Nb3HfC2N2 in Pmmm was studied in PET-MAD-S 1.6 (machine-learned potential), where its formation energy equals -1.1 eV per atom.
Within DFT-PBEsol, Mg4RhPd in P4/mmm is found to have a formation energy of -0.4 eV per atom.
Within DFT-PBEsol, ordered PdSi0.25Ge0.75 in Pmm2 is found to have a formation energy of 0.4 eV per atom.
Cd8S5Te3 in P3m1 was studied in DFT-r2SCAN, where its formation energy equals -0.7 eV per atom.
Within PET-OMAD-S (machine-learned potential), Al2SrP2 in P63/mmc is found to have a formation energy of -0.7 eV per atom.
Within DFT-r2SCAN, RhRuZrAg in F-43m is found to have a formation energy of -0.2 eV per atom.
Within vdW-DF-cx, AlLuO3 in Pmc21 (remark: doubtful: it includes the strain energy of another functional's geometry) is found to have a formation energy of -3.5 eV per atom.
Within DFT-PBEsol, NaOsF6 in R-3m is found to have a formation energy of -2.1 eV per atom.
Within DFT (LDA), InZnPtZr in F-43m (remark: doubtful: it includes the strain energy of another functional's geometry) is found to have a formation energy of -0.6 eV per atom.
Within DFT (LDA), AgRbSeTe2 in C2/c (remark: doubtful: it includes the strain energy of another functional's geometry) is found to have a formation energy of -0.3 eV per atom.
Within DFT-r2SCAN, V6PtZn in Pm-3 is found to have a formation energy of -0.3 eV per atom.
Within DFT (LDA), AlAu2Mg in Cm (remark: doubtful: it includes the strain energy of another functional's geometry) is found to have a formation energy of -0.5 eV per atom.
Within HSE06+D3(BJ), Zr2HfS6 in P-31m is found to have a formation energy of -1.9 eV per atom.
TiMoHfN3 in P-3m1 was studied in DFT-HSE06, where its formation energy equals -1.2 eV per atom.
Within RPA@r2SCAN, TiLi2F6 in P-31m is found to have a formation energy of -3.4 eV per atom.
Within vdW-DF2, FeRbF6 in R-3m is found to have a formation energy of -2.4 eV per atom.
Within DFT-PBEsol, Ti2WO6 in C2 is found to have a formation energy of -2.5 eV per atom.
ScTiW4 in F-43m was studied in DFT-PBEsol, where its formation energy equals 0.1 eV per atom.
ScPb2NbO6 in Amm2 was studied in LAK (remark: doubtful: it includes the strain energy of another functional's geometry), where its formation energy equals -2.6 eV per atom.
CuLuS2 in R-3m was studied in DFT-r2SCAN, where its formation energy equals -1.4 eV per atom.
Within SevenNet-l3i5 (machine-learned potential), CuNO3 in R-3c is found to have a formation energy of -0.2 eV per atom.
Within r2SCAN+D3(BJ), GaY2Lu2N5 in R-3m is found to have a formation energy of -1.7 eV per atom.
Within DFT (LDA), Co3NbSi4 in R3 is found to have a formation energy of -0.5 eV per atom.
MgZn3Se2STe in Cm was studied in PET-MAD-S 1.6 (machine-learned potential), where its formation energy equals -0.9 eV per atom.